Simulation summary

Task: estimate the DFT (r2SCAN) result for a substitutionally disordered alloy of LaCu0.5Pd1.5Si2 [#139].
Answer: ΔH_f -0.88 eV atom⁻¹